Q: What does r²SCAN-L give for intermetallic TiVAl₆ (space group P4/mmm, #123)?
A: The DOS within ~0.2 eV of E_F is 0.345 states/eV per atom.

Q: What does PBEsol give for Hg5Se3Te2 (space group C2/m)?
A: The DOS within ~0.2 eV of E_F is 0.442 states/eV per atom.

Task: estimate the AM05 result for In₅As₂Sb₃ (space group R3m, #160).
Answer: DOS within ~0.2 eV of E_F 0.047 states/eV per atom

Task: estimate the r2SCAN result for SnGe₃C₂ (space group Cm, #8) (P = 2 GPa).
Answer: DOS within ~0.2 eV of E_F 0.262 states/eV per atom

Task: estimate the HSEsol result for CaZnSn (space group P63/mmc).
Answer: DOS within ~0.2 eV of E_F 0.095 states/eV per atom

Task: estimate the LAK result for titanium gallium carbide (Ti₆Ga₂C) (space group P4/mmm, #123) (under uniaxial strain of +2% in the [001] direction).
Answer: DOS within ~0.2 eV of E_F 0.931 states/eV per atom

Q: What does r²SCAN+rVV10 give for intermetallic Ta₂CrFe (space group Fm-3m, #225) (biaxially strained by +1% in the (001) plane)?
A: The DOS within ~0.2 eV of E_F is 0.303 states/eV per atom, the ⟨v_F⟩ is 3.984 10⁵ m/s, the energy relative to the unstrained structure is 4.749 meV/atom and the average of the two in-plane principal stresses (tension taken as positive) is 5.329 GPa.

Q: What does rVV10 give for intermetallic Sr₂CuZn (space group R3m, #160) (under uniaxial strain of +1.2% in the [11-20] direction)?
A: The DOS within ~0.2 eV of E_F is 0.660 states/eV per atom and the ⟨v_F⟩ is 5.048 10⁵ m/s.

Task: estimate the r²SCAN+SOC result for NiSn (space group P63/mmc) (-0.75% uniaxial strain along [0001]).
Answer: DOS within ~0.2 eV of E_F 0.492 states/eV per atom and ⟨v_F⟩ 7.442 10⁵ m/s

Task: estimate the HSE06 result for TaNb₃AsBi₃ (space group Pmm2, #25) (under uniaxial strain of -2.4% in the [010] direction).
Answer: DOS within ~0.2 eV of E_F 0.199 states/eV per atom, energy relative to the unstrained structure 4.319 meV/atom and applied uniaxial stress (σ > 0 for tension) -2.686 GPa

Task: estimate the HSE06 result for intermetallic VAu (space group P4/nmm, #129) (fixed TiAu cell).
Answer: DOS within ~0.2 eV of E_F 0.536 states/eV per atom, degree of spin polarisation around E_F -14.90 % and highest spin magnetic moment among all atomic sites 1.629 μ_B

Q: What does PBEsol give for Hf₃MoCN₃ (space group Amm2, #38)?
A: The DOS within ~0.2 eV of E_F is 0.330 states/eV per atom.

Q: What does AM05 give for LiZn2GaPb (space group I-4m2) (on the lattice of LiZn2GaAl)?
A: The DOS within ~0.2 eV of E_F is 0.179 states/eV per atom.

Task: estimate the PBEsol result for B19 WIr (space group Pmma) (-0.75% biaxial strain in the (100) plane).
Answer: DOS within ~0.2 eV of E_F 0.594 states/eV per atom, ⟨v_F⟩ 6.033 10⁵ m/s, energy relative to the unstrained structure 3.721 meV/atom and average of the two in-plane principal stresses (tension taken as positive) -5.714 GPa

Q: What does rVV10 give for Hf₂SnS₄TeSe (space group Cm, #8) (+2.25% [100]/[010] shear strain)?
A: The DOS within ~0.2 eV of E_F is 0.243 states/eV per atom and the shear stress σ_s is 0.220 GPa.

Q: What does HSE06 give for intermetallic Sc₂NiGa (space group P4/mmm, #123)?
A: The DOS within ~0.2 eV of E_F is 0.355 states/eV per atom, the ⟨v_F⟩ is 5.571 10⁵ m/s, the Voigt–Reuss–Hill shear modulus is 46.65 GPa, the Hill-averaged Young's modulus is 120.6 GPa, the C11 is 158.6 GPa and the C12 is 59.45 GPa.

Q: What does SOGGA11 give for Al₄N₃As (space group Cm, #8)?
A: The DOS within ~0.2 eV of E_F is 0.048 states/eV per atom.

Q: What does r²SCAN+rVV10 give for intermetallic TiNbVW (space group F-43m, #216) (biaxially strained by -0.75% in the (001) plane)?
A: The DOS within ~0.2 eV of E_F is 1.576 states/eV per atom, the ⟨v_F⟩ is 3.918 10⁵ m/s, the energy relative to the unstrained structure is 1.349 meV/atom and the average of the two in-plane principal stresses (tension taken as positive) is -1.925 GPa.

Q: What does r²SCAN+rVV10 give for intermetallic Ca₂Pd₂In (space group Immm, #71) (fixed Ca₂Pd₂Ag cell)?
A: The DOS within ~0.2 eV of E_F is 0.538 states/eV per atom.

Q: What does WC give for NbAu4 (space group I4/m) (-2.4% uniaxial strain along [001], other dimensions held)?
A: The DOS within ~0.2 eV of E_F is 0.950 states/eV per atom.

Q: What does PBEsol give for intermetallic Ti₄Ru₃Al (space group Pmmm, #47)?
A: The DOS within ~0.2 eV of E_F is 0.469 states/eV per atom, the Voigt–Reuss–Hill shear modulus is 87.75 GPa, the Hill-averaged Young's modulus is 229.7 GPa, the Poisson's ratio (Hill) is 0.308, the longitudinal sound velocity v_l (polycrystalline) is 6.503 km/s and the aggregate shear-wave velocity V_S is 3.422 km/s.

Task: estimate the r²SCAN+rVV10 result for tantalum nickel silicide (TaNiSi) (space group F-43m, #216) (biaxially strained by -1% in the (001) plane).
Answer: DOS within ~0.2 eV of E_F 0.680 states/eV per atom, ⟨v_F⟩ 4.058 10⁵ m/s, direction-averaged ω_p 4.784 eV, Drude ħω_p (ab-plane component) 4.838 eV, c-axis unscreened plasma energy 4.673 eV and (ρλ)_avg over directions 9.388 10⁻¹⁶ Ω m²

Task: estimate the r2SCAN result for intermetallic WNi₂ (space group Immm, #71).
Answer: DOS within ~0.2 eV of E_F 0.567 states/eV per atom, ⟨v_F⟩ 4.356 10⁵ m/s, Voigt–Reuss–Hill shear modulus 110.0 GPa, Hill-averaged Young's modulus 291.1 GPa, Poisson's ratio (Hill) 0.323 and longitudinal sound velocity v_l (polycrystalline) 5.536 km/s

Task: estimate the r2SCAN result for TiTa2SiC4 (space group P3m1).
Answer: DOS within ~0.2 eV of E_F 0.246 states/eV per atom

Task: estimate the HSE06 result for iron arsenide (Fe₃As₂) (space group P-3m1, #164) (fixed Ru₃As₂ cell).
Answer: DOS within ~0.2 eV of E_F 0.511 states/eV per atom, degree of spin polarisation around E_F -40.28 % and highest spin magnetic moment among all atomic sites 3.325 μ_B

Q: What does HSE06 give for Zr₂GeC (space group R-3m, #166)?
A: The DOS within ~0.2 eV of E_F is 0.371 states/eV per atom and the ⟨v_F⟩ is 6.028 10⁵ m/s.

Task: estimate the r²SCAN+SOC result for tetrataenite (NiFe).
Answer: DOS within ~0.2 eV of E_F 0.638 states/eV per atom, highest spin magnetic moment among all atomic sites 2.926 μ_B and largest single-atom μ_orb (magnitude) 0.043 μ_B
Experimentally, Fe0.5Ni0.5 (alloy, Fm-3m) has an ordered moment of 2.6 μB (for Fe, neutron diffraction and magnetometry).

Q: What does AM05 give for intermetallic Hf₃ScAg₄ (space group I4mm, #107)?
A: The DOS within ~0.2 eV of E_F is 0.641 states/eV per atom.

Q: What does MS0 give for Cd2ScGe (space group P4/mmm)?
A: The DOS within ~0.2 eV of E_F is 0.362 states/eV per atom.

Task: estimate the PBEsol result for vanadium niobium germanide (V₄NbGe₄) (space group I4/m, #87).
Answer: DOS within ~0.2 eV of E_F 0.875 states/eV per atom

Q: What does HSE12s give for TaW2ReP4 (space group C2)?
A: The DOS within ~0.2 eV of E_F is 0.332 states/eV per atom.

Q: What does r²SCAN+rVV10 give for D022 Pd₃In?
A: The DOS within ~0.2 eV of E_F is 0.379 states/eV per atom and the ⟨v_F⟩ is 6.953 10⁵ m/s.